- BiZn4Sb7O16 (space group Pm): r2SCAN+rVV10 magnetization M 0.00 μB/atom
- Ba$_{3}$O$_{12}$Sc$_{2}$SrTa$_{2}$ (space group Pn$\bar{3}$m): HSEsol magnetization M 0.00 μB/atom
- Al$_{4}$FeMnN$_{6}$ (space group R3m): DFT (r2SCAN) magnetization M 0.00 μB/atom
- Au$_{2}$SbSn (space group Pmn2$_{1}$): DFT (r2SCAN) magnetization M 0.00 μB/atom
- FeMg$_{4}$Rh$_{5}$ (space group P4/mmm): DFT (r2SCAN) magnetization M 0.46 μB/atom
- Pt$_{3}$Rb$_{4}$S$_{5}$ (space group R$\bar{3}$): DFT (r2SCAN) magnetization M 0.00 μB/atom
- MoO3 (space group Pmc21): DFT (r2SCAN) magnetization M 0.00 μB/atom
- La$_{2}$LiO$_{6}$V (space group P2$_{1}$/c): DFT (r2SCAN) magnetization M 0.00 μB/atom